Calculated properties

We ran r2SCAN+rVV10 on a neutral vacancy on the mercury sublattice (V_Hg) (site 3 of 3) in Hg3Cd2S3Se2 (Imm2, #44) (vs. pure elements, 30 atoms/cell) and found that its defect formation energy is 2.68 eV.

When a neutral vacancy on the zinc sublattice (V_Zn) in GaZn2AgO4 (I-42m, #121) (vs. pure elements, 32 atoms/cell) is calculated with DFT-HSE06 (remark: doubtful: it includes the strain energy of another functional's geometry), the defect formation energy is 6.20 eV.